First-principles data

Task: estimate the DFT-r2SCAN result for FeGa<sub>3</sub> in P4<sub>2</sub>/mnm, No. 136.
Answer: net magnetization 0.00 μB per atom

Q: What does DFT-r2SCAN give for LuCo<sub>4</sub>B<sub>4</sub> in P4<sub>2</sub>/n, No. 86?
A: The ρ is 8.54 g/cc and the N(E<sub>F</sub>) is 0.259 per eV per atom.

Q: What does r²SCAN+rVV10 give for EuPbBi2 in P4/mmm?
A: The E<sub>form</sub> is -0.55 eV per atom.

Q: What does r²SCAN+U give for ZnGaCrO<sub>4</sub> in Imma, No. 74?
A: The net magnetization is 0.00 μB per atom.

Q: What does DFT-PBE give for UTcRuGa in F-43m, No. 216?
A: The E<sub>form</sub> is -0.23 eV per atom.

Task: estimate the DFT-r2SCAN result for Li<sub>7</sub>Ti<sub>10</sub>Ni<sub>11</sub>Al<sub>11</sub> in Pmm2, No. 25.
Answer: ρ 4.78 g/cc, E<sub>compound</sub> − E<sub>competing</sub> phases 26 meV/atom, cohesive energy 4.30 eV per atom and N(E<sub>F</sub>) 0.15 per eV per atom

Task: estimate the DFT-PBE result for Na<sub>4</sub>BaTe<sub>3</sub> in R-3m, No. 166.
Answer: E<sub>form</sub> -1.16 eV per atom

Q: What does r²SCAN+U give for KSrTiOsO6 in Fddd?
A: The max. atomic moment is 1.16 μ_B, the magnetization is 0.00 T and the energy gain of the FM state over the most stable alternative spin configuration is -195 meV per magnetic atom.

Q: What does DFT-r2SCAN give for Co<sub>2</sub>PtO<sub>5</sub> in C2/c, No. 15?
A: The E<sub>form</sub> is -0.97 eV per atom.

Task: estimate the DFT-HSE06 result for MnCrO<sub>4</sub> in P2<sub>1</sub>/c, No. 14.
Answer: HSE06 band gap 1.51 eV

Q: What does DFT-r2SCAN give for RuNF<sub>2</sub> in C222<sub>1</sub>, No. 20?
A: The ρ is 5.41 g/cc and the cohesive energy is 4.28 eV per atom.

Q: What does DFT-r2SCAN give for Rb<sub>2</sub>CaMgF<sub>6</sub> in Fm-3m, No. 225?
A: The volume per atom is 15.2 Å^3/atom.